* orthorhombic MgMnGeO<sub>4</sub> (#74): r2SCAN+SOC manganese orbital moment m<sub>orb</sub> for S ∥ c 0.002 μ_B, m<sub>orb</sub>(Mn) for M ∥ b 0.001 μ_B
* tetragonal Zr<sub>5</sub>Fe<sub>4</sub>Au (#123): r2SCAN+SOC magnetic anisotropy constant K 0.61 MJ/m³, magnetocrystalline anisotropy energy 0.17 meV per magnetic atom
* monoclinic La<sub>5</sub>O<sub>2</sub>NS<sub>4</sub> (#12), substitutional fluorine on the sulfur site (F<sub>S</sub>), site 4i at 0.34 0 0.76, in the growth that favours it most: r2SCAN with HSE06 band edges (remark: further charges may be stable) formation energy E<sub>f</sub> of the defect with charge +1 for a Fermi level at the top of the valence band -1.50 eV, formation energy E<sub>f</sub> of the defect with charge 0 for a Fermi level at the top of the valence band 0.73 eV
* trigonal CrFeGe (#164): r2SCAN meta-GGA Curie-Weiss temperature θ<sub>CW</sub> -359 K